Crystal & System & Method & Remark & Result \\
\hline
corundum (alumina) & pair made of an Y atom occupying an Al lattice site and a vacant O site, spin state with total moment 1 μB for defect charge +1 and 0 μB for defect charge 0 & hybrid DFT (HSE06) & such values missed their lab check & emission bandwidth at 0 K for electron capture by a center of charge +1 0.74 eV; emission FWHM at 0 K for hole capture in charge state 0 0.76 eV \\
thermal ALD of Ir on Ir(100) from IrF6, then Si2H6 & doses: 10 Pa for 2 s then 100 Pa for 10 s, with 5 s purges & a mean-field microkinetic model on r2SCAN+rVV10//rev-vdW-DF2 (worse than guessing on published processes) & this model missed its lab check; some by-products' volatility is assumed; self-limited growth & net areal density of Ir atoms added per cycle at 400 °C 0.90 atoms/nm² \\